With r2SCAN, we obtain for cubic ScNiIrSn (No. 216) a magnetic moment of 0.0 μB/atom. Calculations on Ca2RuO4 (I4/mmm) with r2SCAN yield a magnetic moment of 0.3 μB/atom. Calculations on monoclinic Y$_4$PdBi (No. 11) with r2SCAN yield a magnetic moment of 0.1 μB/atom. Calculations on Hf3Mn2Co (Pmmm) with r2SCAN yield a magnetic moment of 0.3 μB/atom.